r²SCAN+rVV10//rev-vdW-DF2 run on SiBr2Cl2* on Si-terminated TaSi2(10-12) (remark: the same calculation in rev-vdW-DF2 missed its lab check) finished: energy of adsorption (negative = exothermic) = -0.49 eV, E_f (vs. HCl(g), SiH4(g), HBr(g), H2(g)) = -3.70 eV
transition-state theory on optB88-vdW//r²SCAN+rVV10 run on a-Al2O3 (7.2 OH/nm²), reaction [C4H9O3P]H* + HfCl4 → [C4H9O3P]HfCl3* + HCl at a full inhibitor layer of butylphosphonic acid (bound by BuPO3H2 + OH* → PC4H10O3* + H2O; 5.4 per nm²), less one molecule per cell,, 10 Pa gas pressure, 1.11 nm² cell (remark: not checked against measurements; a chelated product may be lower; one patch of a glass that a learned potential made; the reference layer relaxed to a lower form; the slab has a lower form; with estimated vibrations) finished: base-10 logarithm of the reverse rate coefficient in s⁻¹ at 250 °C = 11.3
r²SCAN-D4//ωB97X-D3(BJ) run on reactant complex of the gas-phase abstraction Pt(MeCp)(CH3)3 + NH2 → Pt(MeCp)(CH2)(CH3)2 + NH3, multiplicity: doublet (remark: not checked against measurements) finished: enthalpy at 298 K with respect to the infinitely separated reactants = -10.3 kJ/mol
transition-state theory on r²SCAN+rVV10 run on methylated amorphous SiO2 with 2.8 Si-CH3/nm² and 1.4 OH/nm² (model of SiOCH), reaction O-H* + Ta(NtBu)(NMe2)3 → O-Ta(NHtBu)(NMe2)3* (Ta(NtBu)(NMe2)3 = (tert-butylimido)tris(dimethylamido)tantalum) at a full inhibitor layer of (dimethylamino)trimethylsilane (bound by SiMe3(NMe2) + H* → SiC3H9* + C2H7N; 0.7 per nm²), 10 Pa gas pressure, 1.45 nm² cell (remark: not checked against measurements; one patch of a glass that a learned potential made; the slab may have a lower form; with estimated vibrations) finished: log10(ν / s⁻¹) of the reaction out of the adsorbed state at 250 °C = 12.3, log10[k(250 °C)/s⁻¹] for the adsorbed precursor state reacting = 3.9
optB88-vdW//rev-vdW-DF2 run on the reaction CH3CCCCH3* → CH3CCCCH2* + H* on Mo(110) (remark: not checked against measurements) finished: surface reaction energy ΔE, each adsorbate in its own cell = -0.08 eV
rev-vdW-DF2 run on reaction Co(acac)3(g) + 2 SiH3N(CH3)2(g) → CoSi2(s) + 2 HN(CH3)2(g) + 2 CH3CCH(g) + 3 CH2CO(g) + 3 CO(g) + 11/2 H2(g), acac: acetylacetonate (remark: this method missed its lab check, putting depositions too far uphill) finished: electronic energy change of the reaction, ΔE = 12.29 eV, reaction free energy at 200 °C with each gas at 1 bar = 1.95 eV, reaction free energy at 300 °C with each gas at 1 bar = 0.09 eV, reaction free energy at 400 °C with each gas at 1 bar = -1.76 eV
DFT (r2SCAN) run on LN [R3c, rhombohedral], structure type LiNbO3, uniaxial strain ⊥ (0001), laterally clamped (remark: past the first instability in r2SCAN) finished: dilatation at 12% applied strain in tension = 12.0 %, dilatation at 15% applied strain in tension = 15.0 %, dilatation at 16.5% applied strain in tension = 16.5 %, dilatation at 18% applied strain in tension = 18.0 %, dilatation at 21% applied strain in tension = 21.0 %
hybrid DFT (HSE06) run on amorphous InGaZnO4, O vacancy holding two H (charge +1; as two H on metals; the missing O was bonded to 2 In, 1 Ga and 1 Zn; nearest metals Ga at 2.1 Å, In at 2.2 Å, Zn at 2.3 Å, In at 2.5 Å and Zn at 3.2 Å) (remark: not checked against measurements; a learned potential made the glass; the structure isn't a minimum in HSE06) finished: E(q) − [E(q+1) + E(q−1)]/2 (positive means charge state q is never stable) = 2.48 eV
LC-ωPBE-D3(BJ)/SMD//B3LYP-D4 run on the aqueous cleavage of the Si-N bond of Si(OH)3-NHSiH3 (a cluster model of silicon nitride) by HO2⁻ (keeping its O-O bond), 3 further explicit waters, etchant at 1 mol/L, associative path (remark: this method missed its lab check; the change with temperature is unreliable; ωB97M-V's Si-N barriers are far below those from measured etch rates) finished: log10 k (Eyring, per bond, k in s⁻¹, 80 °C, 1 M etchant) = 4.9
transition-state theory on rev-vdW-DF2//r²SCAN+rVV10 run on a-HfO2 (6.7 OH/nm²), tetrakis(ethylmethylamido)hafnium adsorbed on a full inhibitor layer of bis(dimethylamino)dimethylsilane (bound by SiMe2(NMe2)2 + H* → SiC4H12N* + C2H7N; 1.7 per nm²), less one molecule per cell,, in-plane cell area 1.19 nm² (remark: not checked against measurements; crowded by its periodic images; one patch of a glass that a learned potential made; with estimated vibrations) finished: Arrhenius activation energy of molecular desorption at 250 °C = 1.15 eV, base-10 logarithm of the rate constant for desorption of the intact molecule in s⁻¹ at 150 °C = 6.7, base-10 logarithm of the rate constant for desorption of the intact molecule in s⁻¹ at 250 °C = 9.4, base-10 logarithm of the rate constant for desorption of the intact molecule in s⁻¹ at 350 °C = 11.1
LAK + Landauer transport run on W bicrystal (bcc) with O interstitial at its asymmetric Σ27 (1 -4 1)/(-11 -4 5) boundary, 35.4°, site ranked 3 of 88 by stability with a machine-learned interatomic potential (1 = most stable), 0.78 solute atoms/nm² (remark: the same calculation in r2SCAN missed its lab check on pure metals' clean boundaries) finished: increase in resistance-area product over the clean boundary = 0.096 fΩ m², areal resistance = 1.75 fΩ m², mean electron reflection probability for incidence from the (1 -4 1) grain = 57.6 %, mean electron reflection probability for incidence from the (-11 -4 5) grain = 55.9 %, Landauer conductance per unit area = 0.3240 ×10¹⁵ S/m²
r²SCAN (VASP) run on silicon carbide [F-43m, cubic], aluminum replacing carbon at the intrinsic stacking fault on the (111) plane, -1 charge state, referenced to the corresponding bulk site on the energetically favored side of the polar fault (remark: not checked against measurements; uncertain by about 0.01 eV from the potential step across the fault) finished: relative defect energy ΔE at a hexagonal (h) site 0.3 Å from the fault mid-plane towards the anion-polar face = 0.128 eV, segregation energy in a hexagonally stacked layer 2.2 Å from the fault centre towards the cation face = 0.292 eV, site energy E_site in cubic (ABC) stacking at a distance of 2.8 Å from the central plane of the fault in the anion-face direction = 0.000 eV, E_seg (cubic stacking, 4.7 Å from the fault midplane toward the cation face) = 0.316 eV, E_seg (cubic stacking, 12.3 Å from the fault midplane toward the cation face) = 0.245 eV
a collision-limit estimate on ωB97M-V//PBE0-D3(BJ) run on gas-phase reaction Ir(allyl)(CO)2 → Ir(CO)2 + allyl (remark: not checked against measurements; spin-orbit coupling is treated only roughly) finished: upper bound on log10(k∞/s⁻¹) at 200 °C = -16.8, upper bound on log10(k∞/s⁻¹) at 300 °C = -10.6, upper bound on log10(k∞/s⁻¹) at 400 °C = -6.2
transition-state theory with Eckart tunneling on PW6B95-D3(BJ)//ωB97X-D3(BJ) run on abstraction reaction GeH4 + CH3 → GeH3 + CH4 in the gas phase finished: log10 k_HPL at 100 °C (k in cm³/molecule/s) = -13.0, log10 k_HPL at 200 °C (k in cm³/molecule/s) = -12.5, log10 k_HPL at 300 °C (k in cm³/molecule/s) = -12.2, log10 k_HPL at 400 °C (k in cm³/molecule/s) = -11.9
r²SCAN+rVV10 run on P-doped wurtzite Al0.75Sc0.25N (2.08% anion substitution), zero pressure, one Al36Sc12PN47 SQS, single-domain state (remark: this method missed its lab check) finished: piezoelectric coefficient d33 = 14.0 pm/V, piezoelectric coefficient d31 = -5.1 pm/V, piezoelectric coefficient d15 = -2.4 pm/V, substrate-clamped piezoelectric response d33,f along c = 8.84 pm/V
DFT-PBEsol run on Hf0.25Zr0.75O2 (polar orthorhombic Pca2₁) doped with Ba on 6.25% of the cation sublattice and charge-balanced by vacancies on 3.12% of O sites, σ = 0, single SQS configuration, Zr23Hf7Ba2O62 (remark: not checked against measurements) finished: polycrystalline bulk modulus in the Hill approximation = 177 GPa, polycrystalline shear modulus in the Hill approximation = 90 GPa